Simulation summary

We ran the RPA on a reaction (on r²SCAN's orbitals) on Sr$_2$MgH$_6$ in P$\bar{3}$m1, #164 and found that its RPA H$_2$ release energy is 0.88 eV per molecule.